Simulation summary

At the HSE06-D3(BJ)//r²SCAN+rVV10 with a ωB97M-V cluster correction level, the reaction Zn-O-H* + LaCp3 → Zn-O-La(C5H5)2* + CpH (next cycle's ligand exchange; following O-H* + ZnMe2 → O-ZnMe* + CH4 and then O-ZnMe* + H2O → O-Zn(OH)* + CH4; the grafted Zn is bonded to one O and one OH of the surface) on α-cristobalite SiO₂(101) at a hydroxyl coverage of 4.9 nm⁻² (one OH per silanol Si) (simulation box cross-sectional area: 1.63 nm2) (remark: not checked against measurements; includes a rearrangement of the surface; other bonds change too) shows an energy change on reactant adsorption (adsorbed minus separated) of -1.70 eV.